Computed values

r2SCAN+rVV10 run on a free-standing (011) film of 8 cation layers cut from polar orthorhombic (Pca21) HfO2, polar axis c, with 4 H2O taken up on each face per 37 Å² cell (remark: not checked against measurements) finished: energy of the uncleaved crystal above the bulk monoclinic phase (space group P21/c) = 44.8 meV per cation
LDA on r2SCAN+rVV10 geometries run on free-standing (001) slab of polar orthorhombic (Pca21) ZrO2 with 2 cation layers, polarization along c, 1 OH⁻ adsorbed on the positive surface and 1 H⁺ on the negative surface per 27 Å² cell (remark: not checked against measurements) finished: energy of the uncleaved crystal above the bulk monoclinic phase (space group P21/c) = 40.1 meV per cation